r2SCAN+rVV10 gives the reaction Mo(MeCp)(CO)2(NO) → Mo(MeCp)(CO)(NO)* + CO (Mo(MeCp)(CO)2(NO) = dicarbonyl(methylcyclopentadienyl)(nitrosyl)molybdenum) at a full inhibitor layer of acetic acid (bound by AcOH + NH2* → C2H3O2* + NH3; 4.3 per nm²) on a-Si3N4 with 4.3 NH2/nm² and 4.3 NH/nm² (in-plane cell area 1.16 nm²) (remark: an unconfirmed saddle; one patch of a glass that a learned potential made; the slab has a lower form) a dTS(Mo–N), reacting atoms of 2.41 Å and a dTS(Mo–C), reacting atoms of 2.49 Å.
r2SCAN+rVV10 predicts that the reaction [C5H14NSi]* + Mo(NtBu)2(NMe2)2 → NMe2* + [C5H14NSi]Mo(NtBu)2(NMe2)* (Mo(NtBu)2(NMe2)2 = bis(tert-butylimido)bis(dimethylamido)molybdenum) at a full inhibitor layer of (dimethylamino)trimethylsilane (bound by SiMe3(NMe2) → SiC5H14N* + ½ H2; 2.0 per nm²) on bare (110) face of molybdenum (in-plane cell area 1.54 nm²) has a reacting Mo-N distance at the transition state, shortest of 3 of 2.43 Å and a rTS(Mo–N), longest of 3 reacting contacts of 2.92 Å.